Simulation summary

According to HSE06 hybrid DFT, the complex formed by Sn substituting for Si and an O monovacancy in α-quartz SiO<sub>2</sub> (charge +1, spin 1/2, about C1 symmetry, nucleus: Si with 4 O at 1.60 to 1.62 Å, 3.31 Å from the atom with the most spin) (remark: this charge is never the stable one) has an atomic spin population (Voronoi partitioning) of 0.007 electrons, a l = 0 projected spin population in the atom's PAW sphere of 0.003 electrons, a site-projected net spin of p character (PAW sphere) of 0.004 electrons and a d-projected spin magnetization within the atom's PAW sphere of 0.002 electrons. At the B2GP-PLYP-D3(BJ)//ωB97X-D3(BJ) level, the gas-phase dissociative ionization e⁻ + AlBr3(NCMe) → AlBr2(NCMe)⁺ + Br + 2 e⁻ (NCMe: acetonitrile) (remark: not checked against measurements) shows a thermochemical reaction threshold ΔE(0 K) of 10.15 eV. At the r2SCAN+rVV10 level, a 4-atom Sn nanocluster on the hydroxylated α-Al<sub>2</sub>O<sub>3</sub>(0001) surface carrying 15.3 bridging OH per nm² (lowest-energy structure found, unreacted with the surface) (remark: this method missed its lab check; may include a change of the surface itself) shows a binding energy per atom relative to isolated adatoms (positive = bound) of 1.28 eV, an energy to remove one atom from the cluster as an isolated adatom of 2.59 eV, an E<sub>b</sub>/n relative to isolated gas-phase atoms (positive = bound) of 2.65 eV and a binding energy relative to separate adsorbed clusters of 2 and 2 atoms (positive if bound) of 2.34 eV. According to LAK on r2SCAN geometries, a Ga atom (bonded to 4 O; to 5 O without the defect; 2.45 Å from the defect) at an O vacancy holding one H (charge +1; as H on metal; the missing O was bonded to 2 Ga and 2 Zn; nearest metals Zn at 1.8 Å, Zn at 2.0 Å, Ga at 2.5 Å, Zn at 3.0 Å and Ga at 3.0 Å) in amorphous Ga-Zn-O with Ga:Zn = 1:1 (remark: such values missed their lab check; a learned potential made the glass) has a ⁷¹Ga quadrupolar coupling constant C_Q of -16.8 MHz. At the PBE0-D3(BJ)//ωB97X-D3(BJ) level, Sn(NH<sub>2</sub>)<sub>2</sub>⁻ formation by electron attachment to gas-phase SnCl(NH<sub>2</sub>)<sub>2</sub> with loss of a neutral chlorine atom (remark: not checked against measurements) shows a thermochemical reaction threshold ΔE(0 K) of 2.04 eV. At the PBEsol ΔSCF on r2SCAN+rVV10 geometries level, a surface Ga atom (bonded to 4 O, and to N of the adsorbate; 1.0 Å below the adsorbate-free surface's top heavy atom) beside the adsorbed product of the step O-H* + Hf(NMe2)4 → O-Hf(NMe2)3* + HNMe2 on amorphous InGaZnO<sub>4</sub> with 6.9 OH groups/nm² (adsorbed at an areal density of 0.86/nm²) (remark: its lab check passed, but had no case like this; one small patch, and a learned potential made the glass; the surface is metastable, as it has a lower form; its calibration, in a metal, may not carry over; the product may have lower forms) shows a Ga 2p3/2 binding energy (referenced to the vacuum level of the adsorbate-free surface, calibrated to one measured line) of 1121.64 eV. At the r2SCAN meta-GGA level, an O atom (bonded to 3 Ga; 3.36 Å from the defect) at interstitial H (charge +1; as a hydroxyl; nearest metals Ga at 2.3 Å, Ga at 2.4 Å, Zn at 2.4 Å, Ga at 2.7 Å and Ga at 2.8 Å) in amorphous Ga-Zn-O with Ga:Zn = 5:1 (remark: not checked against measurements; a learned potential made the glass; without the cell's charged background, about 0.2 eV higher per unit of positive charge; with the core hole its sign may differ) shows an initial-state O 1s binding energy relative to the average for oxygen in the defect-free film of 0.07 eV and an initial-state oxygen 1s core-electron binding energy minus that of the same atom without the defect of -0.14 eV. According to r2SCAN+rVV10, a free-standing (111) slab of polar orthorhombic (Pca21) ZrO<sub>2</sub> with 2 cation layers (c-axis polarization, 4 H<sub>2</sub>O added to each side of the slab, in-plane cell area 46 Å²) (remark: not checked against measurements) has a mean distance from OH to its 2 neighboring cations at the surface with negative polarization charge of 2.16 angstrom, an average QTAIM charge of OH with 2 cation neighbors at the surface with negative polarization charge of -0.69 e, a mean Bader charge of H2O bound to no cations (at the polarization's negative face) of 0.00 e, an average length of the bond from H<sub>2</sub>O to its 1 coordinating metal ion at the negative polar termination of 2.36 angstrom and a mean atoms-in-molecules (AIM) charge of H<sub>2</sub>O linked to 1 cation on the negatively poled face of 0.01 e. According to HSE06 at r2SCAN's lattice, the N interstitial in beta-Ga<sub>2</sub>O<sub>3</sub> (charge +2, C1 symmetry, local vibrational mode: the 2nd highest of 2) (remark: its lab check passed, but had no case like this) has a ν<sub>harm</sub> of 1084 cm^-1. At the B3LYP-D4/C-PCM level, the second intermediate in the aqueous cleavage of the Hf-O bond of Hf(OH)3-OAl(OH)2(H2O) (a cluster model of doped or mixed HfO2) by H3PO4 (3 further explicit waters, etchant at 1 mol/L, a path on which the metal first binds the new group; at this point: with the bond whole and a new group other than water on the metal) shows an internuclear distance of the scissile Hf–O bond to the leaving group of 2.153 angstrom. According to HSE06 + Boltzmann transport with a constant relaxation time, orthorhombic NbPSe (No. 71) (r2SCAN-relaxed structure, a < b < c) (remark: the same calculation in r2SCAN missed its lab check on Hall coefficients for a constant mean free path; a component's sign depends on the scattering that is assumed; so anisotropic that a polycrystal's value can lie far from the mean) has an ordinary R<sub>H</sub> (B ∥ a, B → 0, 295 K) of 4.30 ×10⁻¹⁰ m³/C, an ordinary low-field Hall coefficient R<sub>H</sub> for B ∥ b at 295 K (negative for electrons) of -4.25 ×10⁻¹⁰ m³/C, an ordinary weak-field Hall coefficient at 295 K with the field along the c axis (negative for electron-like carriers) of -2.45 ×10⁻¹⁰ m³/C and a 295 K ordinary Hall coeff. (low field, avg. over directions, − for electrons, + for holes) of -0.799 ×10⁻¹⁰ m³/C. At the HSE06+D3(BJ)//r2SCAN+rVV10 level, a single Rh adatom on bare wurtzite ZnO(10-10) (unreacted with the surface) (remark: the same calculation in r2SCAN+rVV10 missed its lab check) shows an atomic binding energy to the surface, referenced to the atom in vacuum (positive if bound) of 1.99 eV.